| formula | symmetry | case | method | remark | result |
|---|---|---|---|---|---|
| dissociation of Al(Me-amd)(C₂H₅)* into Al(Me-amd)* and C₂H₅* on Al/Co-terminated CoAl(110) | - | Me-amd: N,N'-dimethylacetamidinate | harmonic transition-state theory on rev-vdW-DF2 | this method missed its lab check on barriers | log10(k_1/s⁻¹), forward step, T = 200 °C 11.0; log10(k_1/s⁻¹), forward step, T = 300 °C 11.4; log10(k_1/s⁻¹), forward step, T = 400 °C 11.8; log10(k_rev/s⁻¹) at 300 °C, per site at unit coverages 8.1 |
| c-boron nitride | - | Oᵢ, charge state +1, 1 unpaired electron, free-carrier scattering neglected, defect concentration 1 × 10²⁰ cm⁻³ | HSE06 (partly with r2SCAN force constants) + T-matrix and Boltzmann transport | the same calculation in r2SCAN missed its lab check on dopants that give free carriers; the defect's scattering is probably a little low; leaves out scattering by the defect's spin or reorientation; from a small supercell, whose images affect the defect strongly | relative decrease in lattice thermal conductivity κ_L at 300 K 47 %; defect contribution to the thermal resistivity at 300 K 0.97 m K/kW |
| ML SnSe₂ atop polar ML CuInP₂Se₆ | - | √3×√3 on 1×1 cells, rotated by 30°, the polar layer strained to fit, as the polar layer's dipole switches from away from SnSe2 to toward it | rev-vdW-DF2 | not checked against measurements | ΔE/A -0.81 meV/Å^2; Δ[φ(vacuum above) − φ(vacuum below)] 0.537 V; change in the conduction band discontinuity ΔE_c (SnSe₂ minus polar layer) -0.213 eV; average ESP shift at SnSe₂ sites relative to polar-layer sites 0.242 V |
| the aqueous conversion of [Mn(OH)3(H2O)]⁻ (distorted tetrahedral, sextet) to [Mn(OH)3]⁻ (trigonal planar, sextet) | - | balanced by liquid water | PBE0-D3(BJ)/SMD//B3LYP-D4 with no outer waters | not checked against measurements | standard Gibbs free energy change at 25 °C 7.7 kJ mol⁻¹ |
| monoclinic ordered Hf₀.₅Zr₀.₅O₂ | Pc | (Va_Hf + Va_O) complex, polar orthorhombic phase, Hf and Zr in alternate (001) planes, charge -3, spin 1/2, on the O site with 2 Hf and 1 Zr at a mean 2.11 Å, about C1 symmetry, nucleus: Zr with 6 O at 2.02 to 2.28 Å, with the most spin | r2SCAN on HSE06 geometries | - | site spin magnetisation (Voronoi-cell integration) 0.384 electrons |
| (2×2)-O/Ru(0001) (0.25 ML, hcp hollow) | - | Cl atom (bonded to Al; one of 2 alike) of intact adsorbed AlCl3, surface coverage 0.99 nm⁻² | RPBE ΔSCF on r2SCAN+rVV10 geometries | its lab check passed, but had no case like this | Cl 2p3/2 binding energy (referenced to the Fermi level, calibrated to one measured line) 198.76 eV |
| 3-layer stack of α-In2Se3 (fourfold side down) in AbBcA BaAcB AbBcA stacking | - | anion positions in capital letters, lowest atomic plane first | rev-vdW-DF2 | not checked against measurements; rough, as the gap is nearly or fully closed | van der Waals gap between the facing atomic planes of layers 1 and 2 from the bottom 2.983 Å; van der Waals gap between the facing atomic planes of layers 2 and 3 from the bottom 2.983 Å |
| acetylacetone (enol) adsorbed on TiN(111), with a full layer of O in the places of the next N | - | coverage 1.08 per nm², reacted: split into C5H7O2 (on Ti) and H (on O), 1 O-H bond opened | rev-vdW-DF2 | not checked against measurements; an idealized termination; other products may be lower | reactive adsorption energy from the gas (negative if exothermic) -1.35 eV |